At the PET-OMat-S (machine-learned potential) level, CoNi [R-3m, #166] shows a structural energy difference relative to the P4/mmm form of 3.71 meV/atom.